## elementary step (CH3)3CNH* + * → (CH3)3CN* + H* on Mo(110)
rev-vdW-DF2 results
remark: not checked against measurements
ΔE_rxn (species adsorbed separately): -1.12 eV

## HF* → F* + H* on O-precovered Ru(0001) (9.8 O/nm²), surface cell area 1.02 nm²
RPBE//rev-vdW-DF2 results
remark: not checked against measurements
ΔE_rxn (species adsorbed separately): 0.27 eV

## amorphous SiO2 surface with an OH density of 4.1 nm⁻², reaction O-H* + (O)2Zr(NMe2)2* → (O)3Zr(NMe2)* + HNMe2 (later ligand exchange; following O-H* + Zr(NMe2)4 → O-Zr(NMe2)3* + HNMe2 and then O-H* + O-Zr(NMe2)3* → (O)2Zr(NMe2)2* + HNMe2; the grafted Zr is bonded to two O of the surface), 1.45 nm² surface cell
ωB97M-V//r²SCAN+rVV10 results
remark: not checked against measurements; one patch of a glass that a learned potential made
reaction energy including product desorption, at the best site found: -0.01 eV